crystal & space group & functional & result \\
\hline
Zr2InN & Cmcm & r²SCAN & minimum zirconium–nitrogen bond distance d_min 2.24 Å; shortest In–In bond length 2.87 Å \\
C4H14F4N2O2V & #2 & r²SCAN+rVV10 shifted to the HSE06 gap & absorption threshold for vertical transitions at α = 1 μm⁻¹ 7.25 eV; calculated optical absorption onset relative to E_g 3.05 eV; absorption threshold for vertical transitions at α = 10 μm⁻¹ 7.40 eV; direct absorption coefficient at 589 nm 0.00 per μm; ideal solar conversion efficiency of a 0.5 micron thick PV cell without phonon-assisted absorption 0.0 % \\